Simulation summary

We ran binary-encounter-Bethe (BEB) theory on G0W0 levels//ωB97X-D3(BJ) on gaseous SbO(OH) (name: hydroxooxoantimony) (remark: not checked against measurements) and found that its electron energy at the peak of the ionization cross section is 78 eV.
When gaseous Si(O)HMe (name: hydrido(methyl)oxosilicon) is calculated with binary-encounter-Bethe (BEB) theory on G0W0 levels//ωB97X-D3(BJ) (remark: not checked against measurements), the electron energy at the peak of the ionization cross section is 75 eV.
When gaseous SeH(OSiMe3) (name: hydrido(trimethylsiloxo)selenium) is calculated with binary-encounter-Bethe (BEB) theory on Hartree-Fock orbitals with an ωB97M-V threshold (remark: not checked against measurements), the electron energy at the peak of the ionization cross section is 72 eV.
We ran binary-encounter-Bethe (BEB) theory on G0W0 levels//ωB97X-D3(BJ) on gaseous Hdmap (name: 1-dimethylamino-2-propanol) (remark: not checked against measurements) and found that its electron energy at the peak of the ionization cross section is 78 eV.
We ran binary-encounter-Bethe (BEB) theory on G0W0 levels//ωB97X-D3(BJ) on gaseous InBr3(C2H4) (name: tribromo(ethylene)indium) (remark: not checked against measurements) and found that its electron energy at the peak of the ionization cross section is 66 eV.
We ran binary-encounter-Bethe (BEB) theory on G0W0 levels//ωB97X-D3(BJ) on gaseous SnH3Br (name: bromotrihydridotin) (remark: not checked against measurements) and found that its electron energy at the peak of the ionization cross section is 57 eV.
We ran binary-encounter-Bethe (BEB) theory on G0W0 levels//ωB97X-D3(BJ) on gaseous InMe2(OSiMe3) (name: dimethyl(trimethylsiloxo)indium) (remark: not checked against measurements) and found that its electron energy at the peak of the ionization cross section is 73 eV.
When gaseous CH3Br (name: bromomethane) is calculated with binary-encounter-Bethe (BEB) theory on G0W0 levels//ωB97X-D3(BJ) (remark: not checked against measurements), the electron energy at the peak of the ionization cross section is 65 eV.
When gaseous Ga(PH3) (name: (phosphine)gallium) is calculated with binary-encounter-Bethe (BEB) theory on G0W0 levels//ωB97X-D3(BJ) (remark: not checked against measurements), the electron energy at the peak of the ionization cross section is 54 eV.
When gaseous SrO (name: strontium monoxide) is calculated with binary-encounter-Bethe (BEB) theory on G0W0 levels//ωB97X-D3(BJ) (remark: not checked against measurements), the electron energy at the peak of the ionization cross section is 50 eV.
We ran binary-encounter-Bethe (BEB) theory on G0W0 levels//ωB97X-D3(BJ) on gaseous ZnMe(SiMe3) (name: methyl(trimethylsilyl)zinc) (remark: not checked against measurements) and found that its electron energy at the peak of the ionization cross section is 70 eV.
We ran binary-encounter-Bethe (BEB) theory on G0W0 levels//ωB97X-D3(BJ) on gaseous AlH3(OH2) (name: aquatrihydridoaluminium) (remark: not checked against measurements) and found that its electron energy at the peak of the ionization cross section is 63 eV.